{"formula": "theta-Al2O3", "sg": "C2/m", "case": "N on O's site, in its lowest form at each charge", "xc": "HSE", "remark": "its two charges lie on unlike sites or axes; not checked against measurements", "acceptor ionization energy (0/−1) [eV]": 2.66, "pressure dependence of the (0/-1) level above EV, d(ET − EV)/dP [meV/GPa]": 6, "∂(E_CBM − ε(0/-1))/∂P [meV/GPa]": 39}
{"formula": "HfZrO4", "sg": "Pc", "case": "Sr on Hf's site, an ordered alloy, in its lowest form at each charge", "xc": "r²SCAN", "remark": "not checked against measurements", "(0/−2) transition level above the valence band [eV]": 0.36, "pressure dependence of the (0/-2) level above EV, d(ET − EV)/dP [meV/GPa]": 1, "∂(E_CBM − ε(0/-2))/∂P [meV/GPa]": 12}
{"formula": "4H-SiC", "sg": "P63mc", "case": "Ca on Si's site, on the 2a site with 4 C neighbours at a mean 1.88 Å", "xc": "G0W0 from r2SCAN + r2SCAN relaxation energies", "remark": "the host's gap may be too narrow; not converged with the cell's size; not checked against measurements", "(−1/−2) double acceptor level above the valence band [eV]": 1.73}
{"formula": "rutile MgF2", "sg": "P42/mnm", "case": "Si on F's site", "xc": "HSE", "remark": "a charge may not be stable; the host's gap may be too narrow", "(−2/−3) triple acceptor level above the valence band [eV]": 9.25, "(−2/−3) triple acceptor level below the conduction band [eV]": 0.22}
{"formula": "2H-molybdenum(IV) sulfide", "sg": "No. 194", "case": "Al-on-Mo substitution", "xc": "DD-RSH-CAM", "remark": "this method missed its lab check", "acceptor ionization energy (0/−1) [eV]": 0.35, "(0/−1) acceptor level below the conduction band [eV]": 1.12}
{"formula": "ordered Ge0.25Si0.75", "sg": "No. 115", "case": "Ir-on-Si substitution, chemically ordered alloy, 1c position with a first shell of 4 Si at a mean radius of 2.36 Å", "xc": "HSE", "remark": "spin-orbit coupling matters here, and is left out; less sure for a partly filled d or f shell; this method missed its lab check", "(+1/0) donor level above the valence band [eV]": 0.45, "donor ionization energy (+1/0) [eV]": 0.47, "acceptor ionization energy (0/−1) [eV]": 0.71, "(0/−1) acceptor level below the conduction band [eV]": 0.22}
{"formula": "interstitial O in amorphous In-Ga-Zn oxide (In:Ga:Zn = 3:1:1)", "case": "at a site where it rests at charge 0 as a peroxide ion, with O bonded to Zn at 1.96 Å, In at 2.22 Å, In at 2.26 Å, and O bonded to Ga at 2.03 Å, Zn at 2.05 Å, In at 2.59 Å", "xc": "HSE", "remark": "a learned potential made the glass; not checked against measurements, and a related check on crystals missed; one site in one model", "(0/−2) transition level above the valence band [eV]": 1.36}
{"formula": "monoclinic hafnium dioxide", "case": "Zr–H complex (Zr_Hf–H_i), overall spin moment 1 μB when the defect charge is 0, 0 μB when it is -1, metastable arrangement when it is 0", "xc": "DD-r2SCAN", "remark": "one charge is never the lowest (negative U)", "acceptor ionization energy (0/−1) [eV]": 3.12, "(0/−1) acceptor level below the conduction band [eV]": 3.46}
{"formula": "germanium-I", "case": "Ni substitutional, total magnetic moment 1 μB for q = -1 and 2 μB for q = -2", "xc": "DD-r2SCAN", "remark": "the spin is unsure", "(−1/−2) double acceptor level above the valence band [eV]": 0.39, "(−1/−2) double acceptor level below the conduction band [eV]": 0.31, "experiment": "Ge (Fd-3m): defect level above the valence band = 0.22 eV (for Ni, double acceptor, first ionisation level), defect level below the conduction band = 0.3 eV (for Ni, double acceptor, doubly charged A2-, resistivity)"}
{"formula": "O_i in a-In-Ga-Zn-O (In:Ga:Zn = 2:1:3)", "case": "at a site where it rests at charge 0 as a peroxide ion, with O bonded to Zn at 1.95 Å, Zn at 2.13 Å, In at 2.24 Å, and O bonded to Zn at 2.02 Å, Ga at 2.16 Å, Zn at 2.47 Å", "xc": "r²SCAN", "remark": "a learned potential made the glass; not checked against measurements, and a related check on crystals missed; one site in one model; includes a lasting rearrangement of the glass", "(0/−2) transition level above the valence band [eV]": 0.66}
{"formula": "lead zirconate titanate 50/50", "sg": "No. 160", "case": "W-on-Zr substitution", "xc": "HSE", "remark": "spin-orbit coupling matters here, and is left out; less sure for a partly filled d or f shell; the host's gap is unsure", "(+2/+1) double donor level above the valence band [eV]": 3.00, "(+2/+1) double donor level below the conduction band [eV]": 0.93, "(+1/0) donor level above the valence band [eV]": 3.26, "donor ionization energy (+1/0) [eV]": 0.66}
{"formula": "β-trisilicon tetranitride", "case": "H at an interstitial site, overall spin moment 0 μB when the defect charge is +1, 1 μB when it is 0, metastable arrangement when it is +1", "xc": "HSE", "remark": "one charge is never the lowest (negative U)", "(+1/0) donor level above the valence band [eV]": 3.62, "donor ionization energy (+1/0) [eV]": 2.15}